{"formula": "entrance-channel complex of gas-phase protonolysis, VOCl3 + (CH3)3CNH2 → VO((CH3)3CNH)Cl2 + HCl", "case": "singlet state", "xc": "ωB97X-D3(BJ)", "r(V–Cl) of the scissile bond [angstrom]": 2.23, "Mayer bond index of the V-Cl bond that the reaction cleaves": 0.98, "r(H–N) of the scissile bond [angstrom]": 1.02, "Mayer bond index of the H-N bond that the reaction cleaves": 0.94, "distance between the V and N atoms that become bonded in the reaction [angstrom]": 2.19, "V-N Mayer bond order (bond formed by the reaction)": 0.52}